DFT results

According to ωB97M-V without VV10//ωB97X-D3(BJ), gaseous InMe2(OSiH3) (name: dimethyl(siloxo)indium) has a μ of 3.49 D. According to r²SCAN+rVV10, the reaction aniline → NHPh* + H* (by N-H scission, opening one of the surface's Si-O bonds) on α-cristobalite SiO₂(101) slab terminated by single silanols at a coverage of 4.9 nm⁻² (1.63 nm² cell) has a H–O separation at the saddle point for the bond that forms of 1.16 Å, a N–Si separation at the saddle point for the bond that forms of 1.87 Å, a N–H separation at the saddle point for the bond that breaks of 1.31 Å, an O–Si separation at the saddle point for the bond that breaks of 2.09 Å and a lower bound on ν_imag of the transition state of 829 cm^-1. According to PBEsol ΔSCF on r²SCAN+rVV10 geometries, a surface Hf atom (bonded to 6 O, and to F of the adsorbate; 1.2 Å below the adsorbate-free surface's top heavy atom) beside reacted hexafluoroacetylacetone (enol) (split into C5HF6O2 (on Hf) and H (on O)) on bare monoclinic HfO2(-111) (coverage 0.76 per nm²) (remark: its lab check passed, but had no case like this; other products may be lower; less sure for a transition metal in a compound) has a Hf 4f7/2 CLS relative to the substrate component of 0.26 eV. At the scalar-relativistic MP2 level, an isolated system of one neutral carbon atom and one neutral rubidium atom (lowest electronic state found, relative to the separate atoms) (remark: not checked against measurements) shows a potential energy of interaction with the atoms 1.5 Å apart of 5.090 eV, a potential energy of interaction with the atoms 1.6 Å apart of 3.411 eV, a potential energy of interaction with the atoms 1.8 Å apart of 1.428 eV, a potential energy of interaction with the atoms 2 Å apart of -0.371 eV and a potential energy of interaction with the atoms 2.2 Å apart of -1.454 eV. According to DFT (r2SCAN), an O atom (bonded to 3 Ga; 3.46 Å from the defect) at an O vacancy holding two H (charge 0; as two H on metals; the missing O was bonded to 1 In, 1 Ga and 1 Zn; nearest metals Ga at 1.7 Å, Zn at 1.8 Å, In at 2.7 Å, Zn at 2.8 Å and In at 3.5 Å) in low-density a-InGaZnO₄ (ρ = 5.24 g/cm³) (remark: not checked against measurements; a learned potential made the glass; with the core hole its sign may differ) has an initial-state chemical shift of the O 1s binding energy from its mean in the defect-free film of 0.28 eV and an initial-state ΔBE(O 1s) vs. the same atom without the defect of -0.01 eV. At the ωB97M-V/SMD//B3LYP-D4 with 12 explicit outer waters level, aqueous complex formation ([In(H₂PO₄)(H₂O)₅]^2+ + H₂PO₄^- = [In(H₂PO₄)₂(H₂O)₄]^+ + H₂O) (ligand, in any protonation state: phosphate) (remark: this method missed its lab check; the method's mean absolute error on like measurements is 1.8 log units) shows a log K for binding at 25 °C of 1.6 and a ΔG°_rxn(25 °C) of -9.0 kJ mol⁻¹. At the scalar-relativistic MP2 level, an isolated pair of neutral As and Ru atoms (lowest electronic state found, head-on collision, by centre-of-mass energy) (remark: not checked against measurements; far from CCSD(T), as second order isn't enough) shows a minimum interatomic separation R_min in a collision at 10 eV of 1.510 Å. At the HISS level, Mo in an interstitial position in 4H-SiC (net spin 2 μB at charge +2 and 1 μB at charge +1) (remark: the spin is unsure) shows a total mass-weighted distortion ΔQ (+2/+1) of 0.65 amu^½ Å and a max. atomic displacement, +2/+1 of 0.05 Å.